[r²SCAN + one-dimensional multiphonon theory with HSE06 coupling] monoclinic gallium oxide, Na-on-Ga substitution (NaGa), Ga site in a shell of 6 O, mean radius 2.00 Å, charge states +1 and 0 with net moments of 1 μB and 0 μB respectively (remark: the spin is unsure; the host also self-traps holes; such values missed their lab check badly, and real capture can be far faster): σ_p (direct multiphonon, 300 K, q = 0) = 1.5e-15 cm²
[rev-vdW-DF2] clean Al(111), ordered monolayer of the thiol C12H10S (R-SH → RS* + ½ H2, R = biphenyl-4-yl), 4.84 × 10¹⁴ molecules/cm², 2 per cell (remark: this kind of calculation missed its lab check; such tilts were far too large): average inclination of the tails to the substrate normal = 21.5 °
[optB88-vdW//rev-vdW-DF2] the reaction MoCp(CO)2(NO)* → MoCp(CO)(NO)* + CO* on Mo(321) precovered with 6.6 CO per nm², 1.67 nm² cell (remark: the same calculation in rev-vdW-DF2 missed its lab check on clean surfaces' barriers; the saddle has no imaginary mode on a rigid slab): activation barrier relative to the adsorbed reactant = 0.36 eV, saddle-point energy with respect to the gaseous reactant = -4.38 eV, transition-state energy relative to that on the clean surface, both referenced to the gas phase = 1.20 eV
[ωB97M-V/SMD//B3LYP-D4] second transition state in the aqueous cleavage of the Si-C bond of Si(OH)2F-CH3 (a cluster model of a low-k organosilicate) by two HF, 3 further explicit waters, etchant at 1 mol/L, its parts already together, associative path; at this point: Si-F forms and 2 H transfers: Wiberg bond index of the Si–C bond to the leaving group = 0.80, IAO charge on the central Si atom = 1.88 e, net atomic charge of the leaving C from IAO population analysis = -0.93 e, Wiberg bond order (WBO) of the forming silicon–fluorine bond = 0.14
[r²SCAN+rVV10 on r²SCAN geometries] interstitial Ir atom in phosphosilicate glass with P/Si ratio 1/8, E_F − E_VBM = E_g/2 (remark: not checked against measurements; the glass is a bond-switching model): preferred charge state = 0.00 e
[DD-PBE0 on HSE06 geometries] zinc blende Si₀.₅Ge₀.₅, Re-on-Si substitution (ReSi), an ordered alloy, charge 0, spin 1/2, about D2d symmetry, nucleus: Si with 4 Ge at 2.40 to 2.41 Å, 3.93 Å from the atom with the most spin, mean of 8 alike: Voronoi atomic spin population ρ = 0.019 electrons
[HSE06 ΔSCF on r²SCAN geometries] gallium nitride, Be–As complex (BeGa–AsN), charge -1, atom: Ga with 3 N at 1.94 to 1.95 Å and 1 As at 2.26 Å, 2.3 Å from the defect (remark: such values missed their lab check, which had only other elements): Ga 2p core-level shift relative to the perfect crystal = -0.65 eV
[RPBE//r²SCAN+rVV10] clean TiN(100), reaction MeOH → OMe* + H* (dissociative adsorption), 1.16 nm² simulation cell (remark: r2SCAN+rVV10 missed its lab check on barriers; its electronic state is in doubt): ΔE‡ (from the adsorbed state) = 0.46 eV, transition-state energy relative to the separated reactants = 0.33 eV, reverse activation energy = 0.33 eV
[RPBE//r²SCAN+rVV10] clean Si(001)-2×1 with +3.0% in-plane biaxial strain, neutral In atom on Si's site, 2.51 nm² simulation cell (remark: r2SCAN+rVV10 missed its lab check; a bare dimer is flat rather than buckled in some state; a structure isn't fully relaxed; its electronic state is in doubt; on this stretched face a flat dimer may be lower; the reference has a trapped carrier, so it depends on that one's depth): ΔE(9→4) between dimer rows, negative when favorable = -0.41 eV
[HISS] substitutional W on an Zn site with added H near the amorphous HfO₂/amorphous InGaZn₄O₇ interface, at a depth of 0.3 Å in amorphous HfO₂ from interface 1 (remark: one site in one model; one charge is only metastable; the glass itself may hold the carrier; the passivant doesn't stay bonded at the defect; includes a wider rearrangement of the stack; its depth differs with its charge; the same calculation in HSE06 missed its lab check): thermodynamic transition level ε(+4/+1) relative to the valence band maximum of amorphous InGaZn₄O₇ = 3.91 eV
[RPBE + harmonic transition-state theory on rescaled rev-vdW-DF2 geometries and vibrations] diffusion of B toward the bulk at the Al/Co-terminated CoAl(110) surface, B coverage 1.5 atoms/nm², from the most stable surface site to the most stable subsurface site up to 2.15 Å deep (remark: not checked against measurements): log₁₀[k(200 °C)/s⁻¹] = -3.0, log₁₀[k(300 °C)/s⁻¹] = -0.2, log₁₀[k(400 °C)/s⁻¹] = 1.7
[r2SCAN] amorphous In-Ga mixed oxide with a molar In-to-Ga ratio of 2:1, O atom (neighbours In at 2.08 Å (which has 4 O), In at 2.23 Å (5 O), In at 2.24 Å (6 O); 3.19 Å from the defect) at interstitial H (charge -1; as H on metal; nearest metals In at 1.8 Å, In at 2.0 Å, In at 2.1 Å, Ga at 3.2 Å and In at 3.5 Å) (remark: such values missed their lab check; a learned potential made the glass; usually not the lowest form at this charge): C_Q(¹⁷O) = 5.15 MHz, asymmetry η_Q of the quadrupole coupling tensor = 0.33